DFT results

MgZnSn2O6 [R3] by DFT-HSE06 => calculated direct gap Eg,dir 3.851 eV
NiPdGe2 [Pmn21, orthorhombic], (010) in-plane biaxial strain of -1.6% by DFT-PBE => cell length a 3.497 Å, unit-cell edge length b 5.747 Å, c-axis length 5.995 Å, density ρ 8.557 g/cm3, average nearest-neighbor distance ⟨dNN⟩ 2.429 Å, minimum first-shell coordination distance d_min of Ge 2.427 Å
Pb2HfTiO6 [Pmm2] by DFT-PBEsol => E_f -2.47 eV per atom
K2TaNbO6 [Pm], +3% uniaxial strain along [001] by DFT-PBEsol => longest O–neighbour distance in the first coordination sphere 2.244 Å, mean transverse normal strain -0.682 %
T′-praseodymium cuprate [I4/mmm, tetragonal], (001)-plane biaxial strain: +2.4%, cell clamped out of plane by DFT-PBE => DOS within ~0.2 eV of EF 1.767 states/eV per atom, DOS spin polarization near EF 95.23 %, largest on-site spin moment 1.723 μB, strain energy 17.60 meV per atom, average in-plane stress (tensile positive) 8.717 GPa; vs measured: unstrained Pr2CuO4 (I4/mmm): ordered moment 0.4 μB (for Cu, neutron scattering)
HfSnS4 [P-3m1], -0.5% uniaxial strain along [11-20] by PET-OMat-S+D3(BJ) (machine-learned potential) => volume per atom 22.0 Å³/atom
Cu2GeSTe2 [P3m1] by DFT-PBEsol => calculated band-gap energy 0.00 eV
ReMoS2Se2 [P3m1, trigonal] by PBE+D3(BJ) => volume per atom 18.1 Å³/atom